Computed values

| Compound | Symmetry | Case | Theory | Remark | Result |
|---|---|---|---|---|---|
| B3 AlP | - | Zn_Al, 1/27 substitution | DFT-PBE | doubtful | cell spin magnetic moment 0.158 μ_B; maximum atom-resolved spin moment 0.009 μ_B |
| La3Sc2InN6 | #156 | neutral V_N (site 6 of 6), calculated in a cell of 36 atoms | DFT-PBE | doubtful | cell spin magnetic moment 0.904 μ_B |
| GaAl2Sb3 | #156 | neutral V_Sb (next to 1 Al and 3 Ga), calculated in a cell of 24 atoms | HSE06+D3(BJ) | doubtful | cell spin magnetic moment 0.500 μ_B; maximum atom-resolved spin moment 0.051 μ_B |
| C | - | B_C in a sheet, 3.12% B-doped, at an in-plane biaxial strain of +2% | DFT-r2SCAN | doubtful: the moment doesn't fit the electron count, so bands are partly filled on this k-mesh | cell spin magnetic moment 0.556 μ_B; maximum atom-resolved spin moment 0.039 μ_B |
| W4Se5Te3 | #156 | Sb_Se (site 3 of 5), 1/15 substitution | PBE+D3(BJ) | doubtful | cell spin magnetic moment 0.237 μ_B; maximum atom-resolved spin moment 0.028 μ_B |
| Sr2GaSbO6 | #127 | neutral V_Sr, calculated in a cell of 40 atoms | DFT-r2SCAN | doubtful | cell spin magnetic moment 1.981 μ_B |
| Mg2Zn2S3Se | #156 | Sb_Se, (0001) biaxial strain ε∥ = +1.6% (ordered-cell indexing), 1 of 4 sublattice sites | DFT-PBEsol | doubtful: the moment doesn't fit the electron count, so bands are partly filled on this k-mesh | cell spin magnetic moment 0.556 μ_B; maximum atom-resolved spin moment 0.130 μ_B |
| Y3Sc2AlN6 | P3m1 | C substituting for N (site 2 of 6), 5.56% C | LAK | - | cell spin magnetic moment 0.962 μ_B; maximum atom-resolved spin moment 0.301 μ_B |
| Mg3ZnF8 | #71 | neutral V_F (site 2 of 3), calculated in a cell of 36 atoms | PBE+D3 | - | cell spin magnetic moment 1 μ_B; maximum atom-resolved spin moment 0.709 μ_B |
| wurtzite AlN | #186 | C_N, 25% C doping, -0.5% biaxial strain in the (0001) plane | DFT-HSE06 | doubtful | cell spin magnetic moment 0.120 μ_B; maximum atom-resolved spin moment 0.065 μ_B |
| BaSrTi2O6 | #99 | neutral V_Ti (5-fold site), calculated in a cell of 30 atoms | DFT-PBE | doubtful: the moment doesn't fit the electron count, so bands are partly filled on this k-mesh | cell spin magnetic moment 3.875 μ_B; maximum atom-resolved spin moment 0.541 μ_B |
| L10 NiFe | - | neutral O_i, calculated in a cell of 32 atoms | DFT-HSE06 | - | cell spin magnetic moment 59.43 μ_B; maximum atom-resolved spin moment 3.286 μ_B |
| Ca2NBr | #166 | neutral V_Ca, +2.25% biaxial strain in the (0001) plane of the ordered structure, 28-atom supercell | DFT (LDA) | - | cell spin magnetic moment 2 μ_B; maximum atom-resolved spin moment 0.552 μ_B |
| wurtzite GaN | - | C_N, 1/18 substitution | mBJ | - | cell spin magnetic moment 1 μ_B; maximum atom-resolved spin moment 0.298 μ_B |
| Y2Sc3N5 | #166 | neutral V_Y, calculated in a cell of 30 atoms | DFT-PBEsol | doubtful: the moment doesn't fit the electron count, so bands are partly filled on this k-mesh | cell spin magnetic moment 1.609 μ_B; maximum atom-resolved spin moment 0.190 μ_B |
| TiPb2S6 | #164 | Ga_Pb, 1/8 substitution | PBE+D3(BJ) | doubtful | cell spin magnetic moment 0.453 μ_B; maximum atom-resolved spin moment 0.019 μ_B |
| Bi2TiWO8 | C2 | neutral Bi vacancy (site 1 of 2), 24-atom cell | r2SCAN+rVV10 | - | cell spin magnetic moment 1 μ_B; maximum atom-resolved spin moment 0.463 μ_B |
| YNbO4 | #13 | W_Nb, 1/4 substitution | DFT-r2SCAN | - | cell spin magnetic moment 1 μ_B; maximum atom-resolved spin moment 0.723 μ_B |
| olivine-type Mn2SiS4 | - | Sb_Si, 1/4 substitution | DFT-PBEsol | not the ground state; doubtful: the moment doesn't fit the electron count, so bands are partly filled on this k-mesh | cell spin magnetic moment 38.54 μ_B; maximum atom-resolved spin moment 4.302 μ_B |
| TiSiC2 | #160 | Nb_Ti, 1/7 substitution | DFT (LDA) | doubtful | cell spin magnetic moment 0.002 μ_B; maximum atom-resolved spin moment 0.000 μ_B |
| Al5P3As2 | #160 | Sn_As (site 1 of 2), 1/8 substitution | DFT (LDA) | doubtful: the moment doesn't fit the electron count, so bands are partly filled on this k-mesh | cell spin magnetic moment 0.555 μ_B; maximum atom-resolved spin moment 0.234 μ_B |
| In5GaAs5Sb | P3m1 | neutral Ga vacancy, 48-atom cell | WC | doubtful | cell spin magnetic moment 0.989 μ_B |
| GaAlN2 | #156 | neutral Al_i, calculated in a cell of 36 atoms | DFT-r2SCAN | - | cell spin magnetic moment 1 μ_B; maximum atom-resolved spin moment 0.170 μ_B |
| ScGe2NbO8 | #82 | neutral Nb_Ge (site 1 of 2), calculated in a cell of 24 atoms | DFT (LDA) | - | cell spin magnetic moment 1 μ_B; maximum atom-resolved spin moment 0.333 μ_B |